- monoclinic CuZnAs$_{2}$O$_{7}$ (P2$_{1}$/c, #14): r2SCAN net magnetization 0.00 Bohr magnetons per atom
- tetragonal LuPuO$_{4}$ (P4/mmm, #123): r2SCAN+U net magnetization 0.50 Bohr magnetons per atom
- orthorhombic Zr$_{4}$Co$_{3}$Cu (Pmm2, #25): r2SCAN net magnetization 0.00 Bohr magnetons per atom
- triclinic C$_{30}$H$_{26}$Co$_{3}$O$_{16}$ (P-1, #2): r2SCAN+rVV10 net magnetization 0.04 Bohr magnetons per atom